Compound & Space group & Functional & Remark & Result & experimental value \\
\hline
FeO$_{3}$Sr$_{2}$ & #71 & DFT-HSE06 & - & sizes of the largest moments within atomic spheres (Fe) 3.40 μB & FeO3Sr2 (phase not stated): ordered moment = 3.1 μB (for Fe) \\
Ca2Fe(BO3)2 & P-1 & DFT-HSE06 & - & sizes of the largest moments within atomic spheres (Fe) 3.45 μB & - \\
F$_{4}$O$_{2}$Rb$_{2}$Re & #12 & DFT-HSE06 & - & sizes of the largest moments within atomic spheres (Re) 0.44 μB & - \\
K$_{3}$LiNiO$_{4}$ & #15 & DFT-HSE06 & - & sizes of the largest moments within atomic spheres (Ni) 1.11 μB; sizes of the largest moments within atomic spheres (O) 0.20 μB & - \\
KMg$_{4}$Mn$_{6}$O$_{15}$ & #229 & DFT-HSE06 & - & sizes of the largest moments within atomic spheres (Mn) 3.09 μB & - \\
CeLaN$_{4}$Pr$_{2}$ & #10 & DFT-HSE06 & 4f moments left out & sizes of the largest moments within atomic spheres (Ce) 0.78 μB & - \\
Br$_{2}$Pr & #160 & DFT-HSE06 & 4f moments left out & sizes of the largest moments within atomic spheres (Pr) 0.33 μB & - \\
Br$_{2}$Cl$_{4}$Cs$_{2}$U & #139 & DFT-HSE06 & - & sizes of the largest moments within atomic spheres (U) 1.86 μB & - \\
C$_{4}$H$_{16}$Mn$_{2}$N$_{2}$O$_{14}$P$_{2}$ & #14 & DFT-HSE06 & - & sizes of the largest moments within atomic spheres (Mn) 4.23 μB & - \\
Au$_{3}$Cu$_{4}$O$_{12}$Sr & #204 & DFT-HSE06 & - & sizes of the largest moments within atomic spheres (Cu) 1.03 μB & - \\
Br$_{2}$Cl$_{6}$K & #15 & DFT-HSE06 & - & sizes of the largest moments within atomic spheres (Cl) 0.20 μB; sizes of the largest moments within atomic spheres (Br) 0.12 μB & - \\
Fr$_{3}$H$_{7}$W & #42 & DFT-HSE06 & - & sizes of the largest moments within atomic spheres (W) 0.59 μB & - \\